a Si dangling bond (backed by three O) with added H near the interface of SiO2 on Si(001) (z = 3.1 Å into amorphous SiO₂, with z = 0 at interface 1) was studied in HSE (remark: one site in one model; a lower structure may be missing; the defect moves or rebonds away from this site; this method missed its lab check), where its binding energy (positive if bound) relative to interstitial H 2.3 Å into the amorphous SiO2 (Fermi level at the CBM of Si) equals 3.26 eV.